r2SCAN+D4 predicts that GaAlNAs (Pmm2) has a density of electronic states g(E) within roughly 0.4 eV on either side of the Fermi level of 0.085 states/eV per atom.